Computed values

Compound, Symmetry, Theory, Result
monoclinic KCr₂O₄, C2/m, PBE, calculated density 3.68 g cm⁻³; ΔE vs. competing phases 42 meV/atom; atomization energy per atom 5.01 eV/atom; total density of states (TDOS) at EF 0.45 per eV per atom
orthorhombic PbPt₂O₆, Pmn2₁, r²SCAN, calculated density 9.94 g cm⁻³; ΔE vs. competing phases 42 meV/atom; atomization energy per atom 4.17 eV/atom
triclinic MnCr₂O₆, P1̄, r²SCAN+U, maximum on-site magnetic moment 2.69 Bohr magnetons; magnetic polarization J 0.91 T; absolute spin polarisation at the Fermi level 100 %; energetic preference for ferromagnetism over the lowest-lying alternative ordering 21.1 meV per magnetic atom
monoclinic BaRuOsO₆, P2/m, r²SCAN, heat of formation -1.68 eV/atom
monoclinic V6C5, C2/m, PBE, calculated density 5.65 g cm⁻³; ΔE vs. competing phases -23 meV/atom; atomization energy per atom 7.08 eV/atom; total density of states (TDOS) at EF 0.57 per eV per atom
trigonal Bi₂Al₅Se₈Br₅, P3m1, r²SCAN+rVV10, heat of formation -0.92 eV/atom
cubic MnRuGa₂, Fm3̄m, r²SCAN, calculated energy gap 0.00 eV
rhombohedral Cs₃Zn₄Sb₅O₁₈, R32, HSE06, calculated Eg (direct) 3.71 eV
monoclinic Tl₃Ag₅Se₄, Pm, PBE, volume 25.8 A^3/atom
monoclinic Cr₂O₃F, Cc, r²SCAN+U, maximum on-site magnetic moment 2.14 Bohr magnetons; magnetic polarization J 0.98 T; absolute spin polarisation at the Fermi level 100 %; energetic preference for ferromagnetism over the lowest-lying alternative ordering 58 meV per magnetic atom
MgCoGa5, P4/mmm, r²SCAN, shear modulus G 28 GPa; Young's modulus E 75 GPa
orthorhombic Ra₂CdAs₂, Ibam, HSE06, calculated energy gap 1.21 eV
Fr2CdNiF6, Fm-3m, r²SCAN+U, volume 16.7 A^3/atom
monoclinic Na₃CdNi₄O₈, C2/m, r²SCAN, calculated density 5.61 g cm⁻³; ΔE vs. competing phases 30 meV/atom; atomization energy per atom 4.18 eV/atom; total density of states (TDOS) at EF 0.12 per eV per atom
monoclinic NiFe₂S₂, C2, r²SCAN+rVV10, calculated density 5.43 g cm⁻³; ΔE vs. competing phases 161 meV/atom; atomization energy per atom 4.47 eV/atom; total density of states (TDOS) at EF 0.13 per eV per atom
triclinic Sc₂O(OH)₂Br₂·H₂O, P1̄, r²SCAN+rVV10, volume 13.7 A^3/atom